tetragonal Ag2GaS4Sc (space group I-42m, no. 121) / GGA-PBEsol (remark: without LO-TO splitting) / top zone-centre optical mode: 343 cm^-1
rhombohedral Hg2Mg3S4Se (space group R3m, no. 160) / GGA-PBEsol / atomic volume: 24.4 Å³/atom
monoclinic BrC3Cl3N2S3 (space group P21/m, no. 11) / r2SCAN+D3(BJ) / density ρ: 2.240 g/cm3 / avg. NN distance r_NN: 1.612 Å / unit-cell parameter a: 7.001 Å / lattice parameter b: 7.175 Å / c lattice constant: 10.56 Å / lattice angle β of the conventional cell: 104.6 degrees
triclinic C8H12Se4 (space group P-1, no. 2) / r2SCAN+D3(BJ) / calculated bandgap energy: 1.35 eV